First-principles data

compound  symmetry  case  functional  remark  result  measured
zinc oxide  P4₂/mnm  +1% (001) biaxial strain  GGA-PBEsol  doubtful  orientationally averaged electronic relative permittivity εr,∞ 5.455; long-wavelength index of refraction (isotropic average) 2.336  unstrained ZnO (wurtzite, P63mc): electronic permittivity = 3.75; unstrained ZnO (zincite, P63mc): refractive index = 2.013 (at 589 nm)
aluminum nitride  -  -  RPBE  -  orientationally averaged electronic relative permittivity εr,∞ 4.485; long-wavelength index of refraction (isotropic average) 2.118; birefringence Δn (ne − no) 0.054  electronic permittivity = 4.6, refractive index = 2.154 (at 589 nm)